{"formula": "CdSe2Sn", "sg": "P4/mmm", "case": "[001] axis strained uniaxially by +1.2%", "xc": "r²SCAN", "remark": "doubtful", "mean Fermi velocity [10⁵ m/s]": 7.028}
{"formula": "AlSb2Tl", "sg": "P-4m2", "xc": "GGA-PBEsol", "elastic constant C44 [GPa]": 27.68, "Poisson's ratio (Hill average)": 0.295, "longitudinal speed of sound in a polycrystal [km/s]": 3.450, "transverse speed of sound in a polycrystal [km/s]": 1.861, "elastic Debye temperature [K]": 193.3}